formula  space group  system  method  remark  result
reaction of H$_{3}$PO$_{4}$(aq) with the low-k SiOCH model cluster Si(OSiH$_{3}$)$_{2}$(CH$_{3}$)-OSiH$_{3}$ that cleaves the Si–O bond  -  3 further explicit waters, etchant at 1 mol/L, associative path  LC-ωPBE-D3(BJ)/SMD//B3LYP-D4  this method missed its lab check; in ωB97M-V/SMD it lies below a neighboring minimum, so is no barrier from that side  Gibbs energy of the first transition state relative to the separated reactants (Si-O forms, 25 °C) 78.5 kJ/mol
C  Fd-3m  Au$_{\mathrm{C}}$, in its lowest form at each charge  HSE06  the spin is unsure  transition level above the valence band top at a hydrostatic volume change of -1.5% (0/-1) 3.505 eV; transition level above the valence band top at a hydrostatic volume change of +1.5% (0/-1) 3.456 eV; transition level above the valence band top at -2% biaxial strain in the (001) plane in the most favourable orientation (0/-1) 3.226 eV; transition level above the valence band top at +2% biaxial strain in the (001) plane in the most favourable orientation (0/-1) 3.032 eV; transition level above the valence band top at -1% strain under uniaxial stress along [110] in the most favourable orientation (0/-1) 3.377 eV
melt-quenched amorphous InGaZnO$_{4}$ (quench rate 270 K/ps)  -  O atom (bonded to 2 In and 2 Zn; 3.23 Å from the defect) at an O vacancy (charge 0; the missing O was bonded to 1 In, 2 Ga and 1 Zn; nearest metals Ga at 1.5 Å, Zn at 1.7 Å, Ga at 2.4 Å, In at 2.5 Å and In at 3.5 Å)  LAK on r2SCAN geometries  such values missed their lab check; a learned potential made the glass; the sign means little, as η is near 1  quadrupole coupling C_Q of ¹⁷O -2.13 MHz
(0001) surface of 4H-SiC with every top-layer Si atom terminated by a single OH  -  surface O atom (bonded to Si, and to Hf of the adsorbate; level with the adsorbate-free surface's top heavy atom) beside the adsorbed product of the step O-H* + HfCl4 → O-HfCl3* + HCl, coverage 1.02 per nm²  PBEsol ΔSCF on r2SCAN+rVV10 geometries  its lab check passed, but had no case like this; an idealized termination; the product may have lower forms  core-level O 1s binding energy (from the vacuum level of the adsorbate-free surface, calibrated to one measured line) 535.35 eV
the reaction PFO* → PO* + F* on Mo(110)  -  -  optB88-vdW//rev-vdW-DF2  not checked against measurements  reaction energy (each species adsorbed separately) -0.80 eV
Pca2₁ Hf$_{0.5}$Zr$_{0.5}$O$_{2}$ with 6.25% Te on the cation sites  -  stress-free, one quasi-random Hf15Zr15Te2O64 cell  HSE06  not checked against measurements  Hill bulk modulus 202 GPa; Hill shear modulus 108 GPa
amorphous Si2N2O with 1.7 NH2, 3.4 OH and 3.4 NH per nm²  -  etch step (*NH)2(*O)Si(OH) + HF(g) + HF(g) → (*NH)(*O)SiF(OH) + *NH2 + HF(g) (HF breaking the Si-N back bond, with a second HF as the proton's relay), at the Si that starts bonded to O at 1.62, O at 1.66, N at 1.70 and N at 1.73 Å, whose 1.73 Å bond breaks, 1.18 nm² cell  HSE06-D3(BJ)//r2SCAN+rVV10  one patch of a glass that a learned potential made; one site of one small amorphous model; the surface is metastable, as it has a lower form  calculated gap of the thin slab with its surface states (before the step) 5.19 eV; highest occupied level of the slab (before the step, relative to vacuum) -6.25 eV; lowest unoccupied level of the slab (before the step, relative to vacuum) -1.06 eV
gaseous Zr(NCO)(OMe)3  -  -  PBE0-D3(BJ)  -  Zr-N distance (centre to ligand) 2.078 Å; Zr-O distance (centre to ligand) 1.910 Å; intrinsic atomic orbital charge on the central Zr 1.61 e; Bader charge on the central Zr 2.64 e
amorphous TiO2 with 4.1 OH per nm²  -  reaction O-H* + Ru(tmm)(CO)3 → O-Ru(CO)3(tmm·H)* (Ru(tmm)(CO)3 = tricarbonyl(trimethylenemethane)ruthenium) at a full inhibitor layer of butanethiol (bound by BuSH + OH* → C4H9S* + H2O; 2.7 per nm²), less one molecule per cell,, 1.46 nm² cell  r2SCAN+rVV10  one patch of a glass that a learned potential made  Bader charge of the reacting O atom at the transition state -1.16 e; Bader charge of the reacting H atom at the transition state 0.29 e; Bader charge of the reacting Ru atom at the transition state 0.95 e; Bader charge of the reacting C atom at the transition state -0.23 e
gas-phase dissociative electron attachment e⁻ + Ti(allyl)Cl3 → TiCl3⁻ + allyl  -  -  ωB97M-V//ωB97X-D3(BJ)  not checked against measurements  thermochemical threshold energy at 0 K -0.54 eV
β-Ga$_{2}$O$_{3}$  -  F$_{\mathrm{O}}$-N$_{\mathrm{O}}$, in its lowest form at each charge  r2SCAN  the supercell may bias an open shell's anisotropy; not checked against measurements  lowest principal value of the elastic dipole (positive if it expands the crystal) (charge +1, Fermi level at the valence band top) 1.7 eV; middle principal value of the elastic dipole (positive if it expands the crystal) (charge +1, Fermi level at the valence band top) 3.2 eV; highest principal value of the elastic dipole (positive if it expands the crystal) (charge +1, Fermi level at the valence band top) 6.7 eV
Ge  -  Sn$_{\mathrm{Ge}}$  r2SCAN with HSE06 band edges  this method missed its lab check  only stable charge 0.00 e
wurtzite Al0.75Sc0.25N with In on 8.33% of the cation sites  -  stress-free, one quasi-random Al32Sc12In4N48 cell, uniform polarization reversal through the layered hexagonal structure  HSE06 on r2SCAN+rVV10 geometries  -  calculated band gap (at the transition state) 3.24 eV
substitutional Ni at the Rh site 2.3 Å below the Al/Rh-terminated RhAl(110) surface  -  -  r2SCAN+rVV10 on rescaled rev-vdW-DF2 geometries  the same calculation in rev-vdW-DF2 missed its lab check on pure metals  substitution energy (Ni taken from ferromagnetic solid Ni, Rh returned to solid Rh) 1.03 eV; segregation energy (from the like site 4.3 Å deep, negative if this site is favored) -0.21 eV
amorphous indium gallium oxide with an atomic In:Ga ratio of 2:1  -  In atom (bonded to 5 O at 2.08 to 2.21 Å), defect-free, quenched sample 1  r2SCAN with semicore states  such values missed their lab check, which had only other elements; a learned potential made the glass  quadrupole coupling C_Q of ¹¹⁵In 255 MHz
amorphous SiO$_{2}$ surface with an OH density of 4.1 nm⁻²  -  reaction [CHO2]* + Mo(CO)6 → [CHO2]Mo(CO)5* + CO at a full inhibitor layer of HCOOH (bound by HCOOH + OH* → CHO2* + H2O; 4.1 per nm²), less one molecule per cell,, 1.45 nm² cell, gas at 10 Pa  transition-state theory on optB88-vdW//r2SCAN+rVV10  not checked against measurements; from a constrained structure, not a true saddle; one patch of a glass that a learned potential made; the slab has a lower form; with estimated vibrations  log10 of the net rate per site in s⁻¹, ignoring competing reactions (150 °C) -6.0; log10 of the net rate per site in s⁻¹, ignoring competing reactions (250 °C) -4.8; log10 of the net rate per site in s⁻¹, ignoring competing reactions (350 °C) -3.9
amorphous hydrogenated silicon carbide (a-SiC:H) containing 42 at.% hydrogen (Si$_{40}$C$_{44}$H$_{60}$ model)  -  reaction Si-Si + HCl → Si-Cl + H-Si of one molecule with one Si-Si bond, at one 2.28 Å bond picked for a low transition state, with the attacked Si bonded to 2 C and 2 Si, and the leaving Si to 3 C and 1 Si at angles of 103°, 112° and 117° to the bond  rev-vdW-DF2 on r2SCAN+rVV10 geometries  not checked against measurements; the glass is a bond-switching model  energy of the molecule beside the bond before it reacts (relative to the free gas and the empty glass) 0.30 eV
Si  -  Ge$_{\mathrm{Si}}$-Sb$_{\mathrm{Si}}$, charge +1, atom: Si with 3 Si at 2.34 to 2.35 Å and 1 Sb at 2.55 Å, 2.6 Å from the defect  PBEsol ΔSCF on r2SCAN geometries  such values missed their lab check; one k-point can split like atoms by about 0.3 eV; the frozen core may make Si's shifts 10 to 20% too large  core-level Si 2p binding-energy shift (relative to the perfect crystal) 0.54 eV
substitutional Ga at the Si site 0.6 Å below the Co/Si-terminated CoSi(100) surface  -  -  r2SCAN+rVV10 on rescaled rev-vdW-DF2 geometries  the same calculation in rev-vdW-DF2 missed its lab check on pure metals; the slab may have a lower magnetic state  segregation energy (from the like site 4.4 Å deep, negative if this site is favored) -0.23 eV
gas-phase abstraction Ni(tmeda)Cl2 + OH → Ni(CH3N(CH3)CH2CHN(CH3)CH3)Cl2 + H2O  -  tmeda: tetramethylethylenediamine  transition-state theory with Eckart tunneling on r2SCAN-D4//ωB97X-D3(BJ)  not checked against measurements; spin-contaminated  log10 of the rate constant in cm³ molecule⁻¹ s⁻¹ (100 °C, high-pressure limit) -9.5; log10 of the rate constant in cm³ molecule⁻¹ s⁻¹ (200 °C, high-pressure limit) -10.1; log10 of the rate constant in cm³ molecule⁻¹ s⁻¹ (300 °C, high-pressure limit) -10.7; log10 of the rate constant in cm³ molecule⁻¹ s⁻¹ (400 °C, high-pressure limit) -11.1
amorphous In-Ga-Zn-O (In:Ga:Zn = 2:1:2)  -  O atom (neighbours Ga at 1.81 Å (which has 3 O), Zn at 1.97 Å (4 O), In at 2.10 Å (6 O); 3.04 Å from the defect) at an O vacancy (charge +1; the missing O was bonded to 1 In, 1 Ga and 1 Zn; nearest metals Ga at 1.8 Å, Zn at 1.9 Å, In at 2.4 Å, Zn at 3.3 Å and Zn at 3.4 Å)  HSE06 on r2SCAN geometries  a learned potential made the glass; this form is never the stable one in HSE06  net s spin on the atom (in its PAW sphere) 0.004 electrons; net p spin on the atom (in its PAW sphere) 0.047 electrons
InGaZnO4 (R3m) with Nb on 11.1% of the In sites (1.4×10²¹ cm⁻³)  -  crystal with Ga and Zn in separate layers, periodic array of neutral dopants, at the undoped r2SCAN lattice, site symmetry m, no spin-orbit coupling  TASK on r2SCAN geometries  not checked against measurements; another form is close in energy, and other methods may prefer it; dopant states pin the Fermi level, so the carrier count is an estimate  dopant scattering potential for electrons (rms matrix element times cell volume, between states 0.73 Å⁻¹ apart and 1.51 eV from the band edge) 63 eV Å³
reaction Al(CH3)2(Cp)* → Al(CH3)(Cp)* + CH3* on Al-terminated θ-CuAl2(001)  -  -  harmonic transition-state theory on RPBE//rev-vdW-DF2  a bond is so stretched that an adsorbate may be little more than its pieces  log10 of the backward rate constant in s⁻¹ (300 °C, per site at unit coverages) 6.3
anatase TiO2 with 2 V for Ti and 2 N for O in 8 formula units  -  lowest arrangement found, stress-free, space group P21, the ideal anatase cell's axes a ≤ b, single domain at 0 K and fixed strain  LDA  the same calculation in r2SCAN+rVV10 missed its lab check; the cell is polar, so this may be a frozen ferroelectric's response  mean static permittivity 39.0; static permittivity along a 43.3; static permittivity along b 43.3; static permittivity along c 30.6
M-phase (P21/c) HfO$_{2}$ (-111) film with 6 layers of metal ions and vacuum on both sides  -  bare, doped with 2 N for O and 1 O vacancy per 44 Å² cell, dopants in the middle layers  r2SCAN+rVV10  not checked against measurements; the k-mesh can miss a band edge  ionisation energy (face with the higher vacuum level) 6.86 eV; ionisation energy (face with the lower vacuum level) 6.56 eV; electron affinity (face with the higher vacuum level) 3.75 eV; electron affinity (face with the lower vacuum level) 3.45 eV; calculated band gap (counting any surface states) 3.11 eV
CaIr$_{3}$Si$_{7}$  R-3c  r2SCAN structure  r2SCAN+SOC + Boltzmann transport with a constant relaxation time  the same calculation in r2SCAN missed its lab check on Hall coefficients for a constant mean free path  ordinary weak-field Hall coefficient at 295 K (negative if electron-like) (field along a) 5.28 ×10⁻¹⁰ m³/C; ordinary weak-field Hall coefficient at 295 K (negative if electron-like) (field along c) 7.59 ×10⁻¹⁰ m³/C; ordinary weak-field Hall coefficient at 295 K (negative if electron-like) (averaged over directions) 6.05 ×10⁻¹⁰ m³/C
aqueous Ge(GeH$_{3}$)(OH)$_{2}$-H + HF$_{2}$⁻ reaction (Ge–H scission in a cluster model of Ge)  -  3 further explicit waters, etchant at 1 mol/L, an alternative to the lowest path found, direct path with no adduct  ωB97M-V/SMD//B3LYP-D4  this method missed its lab check; ωB97M-V's barriers for Ge and SiGe are far above those from measured etch rates  Gibbs energy barrier at 25 °C (largest rise from the reactants or any minimum reached first) 116.5 kJ/mol
sulfur–vanadium neutral-atom pair in isolation  -  lowest electronic state found, relative to the separate atoms  scalar-relativistic Hartree-Fock  not checked against measurements  interaction energy (0.2 Å apart) 7161.4 eV; interaction energy (0.25 Å apart) 4604.5 eV; interaction energy (0.3 Å apart) 3051.1 eV; interaction energy (0.35 Å apart) 2075.1 eV; interaction energy (0.4 Å apart) 1464.5 eV; interaction energy (0.45 Å apart) 1070.2 eV
polar orthorhombic (Pca21) ZrO$_{2}$ with La on 6.25% of the cation sites and H on 3.12% of the anion sites  -  stress-free, one quasi-random Zr30La2O62H2 cell  HSE06  -  mean static permittivity (at fixed strain) 25.1; static permittivity along the long axis a (at fixed strain) 21.2; static permittivity along b (at fixed strain) 26.7; static permittivity along the polar axis c (at fixed strain) 27.3
gaseous [V(NMe2)4]2  -  -  ωB97M(2)//PBE0-D3(BJ)  a ground state's spin is unsure  energy of the broken-symmetry singlet relative to the triplet 0.0 kJ/mol
amorphous In-Ga-Zn-O (In:Ga:Zn = 5:1:6)  -  O atom (neighbours Zn at 1.99 Å (which has 4 O), In at 2.12 Å (5 O), In at 2.16 Å (5 O)), defect-free, quenched sample 2  r2SCAN  not checked against measurements; a learned potential made the glass  initial-state O 1s binding-energy shift (relative to its element's mean in the defect-free film) -0.34 eV
gas-phase reaction cyclo[C(CCH)CHCHCHCHCH] → cyclo[C(CCH)CHCCCHCH] + H2  -  -  ωB97M(2)//PBE0-D3(BJ)  not checked against measurements  reaction enthalpy at 298 K 399.6 kJ/mol